First-principles data

| crystal | system | theory | remark | E_VBM − E_vac for the upper half of the slab [eV] | lowest unoccupied eigenvalue of the upper half of the slab, aligned to the vacuum level [eV] |
|---|---|---|---|---|---|
| GaN(10-10) (one NH2 per top Ga, one H per top N) after HF adsorption of 6.1 nm⁻² | 0.99 nm² cell | r²SCAN+rVV10 | - | -5.68 | -2.74 |
| Ge(111) with a full top-site H termination (one H per top Ge atom) after adsorbing 2.4 HCl per nm² | 1.25 nm² cell | r²SCAN+rVV10 | a rebuilt layer, which a real surface needn't reach; this method missed its lab check on level shifts | -5.31 | -4.41 |
| initially bare GaAs(110), after adsorbing 4.4 F per nm² | 1.35 nm² cell | HSE06//r²SCAN+rVV10 | a rebuilt layer, which a real surface needn't reach; r2SCAN+rVV10 missed its lab check on level shifts | -6.33 | -4.51 |
| hexagonal 4H-SiC(11-20), initially bare, with Cl adsorbed at 11.2 per nm² | 1.07 nm² cell | HSE06//r²SCAN+rVV10 | a rebuilt layer, which a real surface needn't reach; r2SCAN+rVV10 missed its lab check on level shifts | -5.86 | -4.24 |
| bare 2×1-reconstructed diamond(100), dimers symmetric, following chlorine adsorption to 19.8 × 10¹⁴ cm⁻² | 1.01 nm² cell | HSE06//r²SCAN+rVV10 | a rebuilt layer, which a real surface needn't reach; r2SCAN+rVV10 missed its lab check on level shifts; r2SCAN+rVV10's magnetism here may be an artefact | -5.48 | -4.29 |
| initially bare Si(100), with buckled dimers (p(2×2)), after adsorbing 3.4 Cl per nm² | 1.18 nm² cell | HSE06//r²SCAN+rVV10 | r2SCAN+rVV10 missed its lab check on level shifts | -5.97 | -4.89 |
| initially bare bixbyite Y2O3(111), after adsorbing 9.3 HBr per nm² | 1.94 nm² cell | r²SCAN+rVV10 | a rebuilt layer, which a real surface needn't reach | -7.13 | -2.79 |